Calculated properties

optPBE-vdW gives the (010) surface of HfTa5Mn6 [Cmmm] (19.4 Å film) a density of states within about 0.2 eV of the Fermi energy of 0.597 states/eV per atom, a spin polarisation in the vicinity of the Fermi level of -8.12 % and a highest spin moment of any atom of 1.341 μ_B.
HISS predicts that the (110) surface of TiNiSb [F-43m] (12.5 Å film) has a density of states within about 0.2 eV of the Fermi energy of 0.320 states/eV per atom.
HSE06 predicts that the (110) face of Hf5Rh4Cu [No. 123] (4.6 Å film) (remark: doubtful) has a density of states within about 0.2 eV of the Fermi energy of 0.557 states/eV per atom.
WC predicts that the (100) surface of Sc4TiN4 [I4/m] (10.4 Å film) has a density of states within about 0.2 eV of the Fermi energy of 0.440 states/eV per atom.
r2SCAN+SOC predicts that the (010) face of Ti4In [No. 71] (5.8 Å film) has a density of states within about 0.2 eV of the Fermi energy of 1.624 states/eV per atom.
r2SCAN gives the (100) surface of Pd2Au8Al [C2/m] (20.7 Å film) a density of states within about 0.2 eV of the Fermi energy of 0.357 states/eV per atom.
optB86b-vdW predicts that the (110) face of MgRuNiGa [No. 216] (8.4 Å film) (remark: doubtful) has a density of states within about 0.2 eV of the Fermi energy of 0.771 states/eV per atom.
r2SCAN+SOC gives the (110) face of CuGaGe [No. 216] (8.2 Å film) a density of states within about 0.2 eV of the Fermi energy of 0.267 states/eV per atom.